r2SCAN + T-matrix gives the point defect Mg_C in 4H-silicon carbide [P6_3mc, hexagonal] (4H host, uncharged defect, Mg shifted off the k-type C site on relaxation, akin to an interstitial next to a vacancy) (remark: not checked against measurements) a lowest phonon scattering resonance frequency (sharp or broad) from phase-shift analysis of 6.0 THz.